DFT results

With r2SCAN+D3(BJ)-ATM, we obtain for O (P4_2/mnm) (under 4.5 GPa) a highest spin moment of any atom of 0.657 Bohr magnetons.
Calculations on the Sc-Zr-Rh compound ScZrRh2 (Fm-3m) with mBEEF yield a N(E) within ~0.2 eV of E_F of 0.774 states/eV per atom and an average v_F of 4.595 10⁵ m/s.
With TPSSh, we obtain for tin selenide (SnSe2) (R-3m) (under 1.5 GPa) a calculated energy gap of 0.7 eV. In experiments on SnSe2 (CdI2 type (C6), P-3m1) at ambient pressure, the band gap is 1.0 eV (indirect).
With rVV10, we obtain for TeO2 (P42/mbc) a highest zone-center phonon frequency of the computed cell of 742.6 cm-1.
With mBEEF, we obtain for NaBiSeTe (R3m) (remark: doubtful) an orientationally averaged effective hole mass (harmonic average) of 0.647 m_e.
Calculations on ordered Ba0.5Sr0.5PdZn (P-3m1) with HSE06 yield a bulk modulus B_0 of 45 GPa.
Calculations on BiNbO4 (C2/c) (-1% biaxial strain in the (001) plane) with LC-ωPBE yield a minimum optical phonon frequency ω_min at the Γ point (imaginary modes negative) of 50.76 cm-1.
Calculations on BaSiCl5F (I4mm) with AM05 (remark: doubtful) yield an orientationally averaged effective hole mass (harmonic average) of 2.507 m_e.
Calculations on GaAl2As2Sb (I-4m2) with evGW@r2SCAN yield a calculated direct band gap of 2.125 eV.
With SOGGA, we obtain for Ba2Sr3Pd (C2/m) a N(E) within ~0.4 eV of E_F of 1.058 states/eV per atom.
Calculations on the Ba-Pt-Au compound BaPtAu4 (Cmmm) (under 4 GPa) with LDA yield a calculated energy gap of 0.0 eV.
Calculations on calcium palladium oxide (Ca2PdO4) (Cmmm) with LDA yield a bulk modulus B_0 of 114 GPa.
With BEEF-vdW, we obtain for calcium sulfide (CaS) (P6_3/mmc) (uniaxial strain ε = -1% along [11-20]) a calculated direct band gap of 2.925 eV. As measured, unstrained CaS (NaCl structure, Fm-3m) has a smallest direct gap of 5.34 eV (2 K, at X).
Calculations on ordered MgS0.5Se0.5 (R-3m) with PBEsol on HSE06 bands with spin–orbit coupling yield a directionally averaged electron mobility at 300 K of 139.4 cm2/V·s, an electron mobility perpendicular to the c axis at 300 K of 140.2 cm2/V·s, an electron mobility along the c axis at 300 K of 138.0 cm2/V·s, a mean μ_e in the strained plane at 300 K of 140.2 cm2/V·s, a μ_e,⊥(300 K) along the strain-plane normal of 138.0 cm2/V·s and a hole mobility μ_h at 300 K (averaged over directions) of 35.07 cm2/V·s.
With PET-OMat-S (machine-learned potential), we obtain for calcium palladium boride (CaPd3B) (P4mm) (sheared by +3% between the [001] and [110] axes) an E_strained − E_unstrained of 0.159 meV per atom and a shear stress component of 0.097 GPa.
With PBEsol, we obtain for L21 NbRu2Ga (constrained to the NbRu2Al lattice) a N(E) within ~0.2 eV of E_F of 0.073 states/eV per atom, a direction-averaged Drude plasma frequency of 1.765 eV and a product of resistivity and electron mean free path, averaged over directions of 79.34 10⁻¹⁶ Ω m².
Calculations on the Ir-Ag-Cu-Al compound IrAgCu2Al4 (Cmm2) with mBEEF yield a volume of 14 Å³ per atom.
With LDA, we obtain for Ru4S3OCl4 (P3m1) a N(E) within ~0.4 eV of E_F of 0.886 states/eV per atom and a highest spin moment of any atom of 0.000 Bohr magnetons.
Calculations on the Pd-Cd-Au compound Pd2Cd5Au (Cmmm) with PET-OMat-S (machine-learned potential) (remark: doubtful: it relaxed to a cell whose proportions differ from the given one's by over 8%; without LO-TO splitting) yield a highest optical phonon frequency at Γ of 165 cm-1.
With MACE-MPA-0 (machine-learned potential), we obtain for Ti3VGa2N2 (P3m1) (remark: without LO-TO splitting) a highest optical phonon frequency at Γ of 538 cm-1.
With PBEsol, we obtain for the Nb-Mn-Sn compound Nb2Mn3Sn (R-3m) a N(E) within ~0.2 eV of E_F of 1.061 states/eV per atom, a spin polarization ratio near the Fermi energy of 61.00 %, a shear modulus (VRH average) of 86.57 GPa, a Young's modulus E in the Hill approximation of 228.1 GPa, an elastic modulus C11 of 321.3 GPa and an elastic modulus C12 of 176.1 GPa.
With HSE06, we obtain for the Ca-La-Pt compound CaLaPt4 (Immm) a calculated energy gap of 0.0 eV.
Calculations on the Y-Mn-Co compound Y2MnCo2 (Immm) with TM yield a N(E) within ~0.2 eV of E_F of 1.080 states/eV per atom, a spin polarization ratio near the Fermi energy of -32.88 % and a highest spin moment of any atom of 2.707 Bohr magnetons.
Calculations on the Zr-Nb-Zn compound Zr2Nb2Zn (I4/mmm) with PBEsol yield an elastic modulus C33 of 163.2 GPa, an elastic modulus C44 of 46.25 GPa, a direction-averaged Drude plasma frequency of 4.679 eV, a Drude plasma frequency for light polarized in the basal plane of 5.288 eV, an intraband plasma energy for polarisation parallel to the c axis of 3.123 eV and a product of resistivity and electron mean free path, averaged over directions of 8.919 10⁻¹⁶ Ω m².